- Na2O6BrCl in Cm, No. 8: PBEsol mean distance from the Na site to its 19 nearest neighbours 3.408 Å
- ordered Sn0.25Si0.75O2 in C2, No. 5, -0.5% uniaxial strain along [001]: LDA volume 14.3 Å³ per atom